Crystal, Symmetry, System, Functional, Work function Φ [eV]
Cs2PtZn(11-20), "P-3m1, no. 164", -, r2SCAN+rVV10, 1.95
Ti4Ir7Ge6, Im-3m, (211) surface, r2SCAN, 4.38
CuAgAu2(102), "P4/mmm, no. 123", -, r2SCAN, 4.85
LaPt2Au3(110), "Imm2, no. 44", -, LDA, 5.26